Computed values

güggenite (MgCu2O3), Ta on the Mg site (TaMg), 1 out of 8 / r2SCAN meta-GGA / lattice constant a: 4.082 Å / lattice constant b: 9.484 Å / lattice constant c: 3.156 Å / mean distance from the doped site to its 6 nearest neighbours: 2.009 Å / change in volume per atom: 2.222 %
tetragonal TiTaMoAl [#99] / r2SCAN meta-GGA / lattice constant a: 3.275 Å / lattice constant c: 6.106 Å / density: 8.920 g/cm³ / mean distance to the nearest neighbour: 2.751 Å / shortest distance between two atoms: 2.731 Å
ScGe [I41/amd] / r2SCAN meta-GGA / lattice constant a: 3.887 Å / lattice constant c: 20.20 Å / density: 5.119 g/cm³ / mean distance to the nearest neighbour: 2.708 Å / shortest distance between two atoms: 2.653 Å
orthorhombic Ba3Au3Ag2 [#63] / r2SCAN meta-GGA / lattice constant a: 4.794 Å / lattice constant b: 11.92 Å / lattice constant c: 16.86 Å / density: 8.402 g/cm³ / mean distance to the nearest neighbour: 3.037 Å / shortest distance between two atoms: 2.810 Å
tetragonal ScCrO4 [#141], vanadium on the Cr site, 1 out of 6 / r2SCAN meta-GGA / lattice constant a: 6.771 Å / lattice constant c: 6.076 Å / mean distance from the doped site to its 4 nearest neighbours: 1.701 Å / change in volume per atom: 0.208 %
monoclinic Sr2CoZnO2Se2 [#8] / r2SCAN meta-GGA / lattice constant a: 6.963 Å / lattice constant b: 4.017 Å / lattice constant c: 11.64 Å
rhombohedral Li4SrAs2 [#166], S on the As site (SAs), 1 out of 14 / r2SCAN meta-GGA / lattice constant a: 4.379 Å / lattice constant c: 24.09 Å / mean distance from the doped site to its 7 nearest neighbours: 2.699 Å / change in volume per atom: -0.847 %
rhombohedral In3Te4 [#166], Bi on the In site (BiIn) (site 1 of 2), 1 out of 12 / r2SCAN+D3(BJ) / lattice constant a: 4.295 Å / lattice constant c: 41.12 Å / mean distance from the doped site to its 6 nearest neighbours: 3.106 Å / change in volume per atom: 1.159 %
trigonal HfTiSe3Te [#156], Sb on the Te site (SbTe), 1 out of 4 / r2SCAN+D3(BJ) / lattice constant a: 3.669 Å / lattice constant c: 12.59 Å / mean distance from the doped site to its 3 nearest neighbours: 2.943 Å / change in volume per atom: -1.079 %
monoclinic HfTi3O8 [#8] / r2SCAN meta-GGA / lattice constant a: 10.55 Å / lattice constant b: 3.844 Å / lattice constant c: 7.649 Å
Co3Ga [Fm-3m], Ir substituting for Co (next to 8 Co), 1 in 24 / r2SCAN meta-GGA / lattice constant a: 5.696 Å / mean distance from the doped site to its 8 nearest neighbours: 2.518 Å / change in volume per atom: 1.429 %
hexagonal CaPdO3 [#182], Sr on the Ca site (SrCa), 1 out of 6 / r2SCAN meta-GGA / lattice constant a: 5.486 Å / lattice constant c: 5.334 Å / mean distance from the doped site to its 6 nearest neighbours: 2.470 Å / change in volume per atom: 2.071 %
trigonal Ag2HPO4 [#151], Li on the Ag site (LiAg) (5-fold site), 1 out of 6 / r2SCAN meta-GGA / lattice constant a: 6.395 Å / lattice constant c: 8.583 Å / mean distance from the doped site to its 2 nearest neighbours: 1.975 Å / change in volume per atom: -3.130 %
tetragonal Co2ZrSi2 [#139], Au on the Si site (AuSi), 1 out of 10 / r2SCAN meta-GGA / lattice constant a: 3.748 Å / lattice constant c: 9.694 Å / mean distance from the doped site to its 5 nearest neighbours: 2.450 Å / change in volume per atom: 2.530 %
D019 WCo3, Ga on the Co site (GaCo), 5.56% Ga substitution / DFT (PBEsol) / lattice constant a: 5.073 Å / lattice constant c: 4.066 Å / mean distance from the doped site to its 12 nearest neighbours: 2.551 Å / change in volume per atom: 1.314 %
trigonal HfCo3Al2 [#164] / r2SCAN meta-GGA / lattice constant a: 4.166 Å / lattice constant c: 10.25 Å